compound	symmetry	system	functional	remark	step formation energy E_step per unit cell along the step [meV]	E_step per unit length [meV/Å]
cubic Rh	Fm-3m, No. 225	step running along the [001] direction on the (110) facet, no reconstruction, monolayer-high, from the (210) vicinal surface with 4.0 Å wide terraces	r²SCAN+rVV10 on rescaled PBEsol geometries	this method missed its lab check; run without spin, though a magnetic state lies lower	315	83.1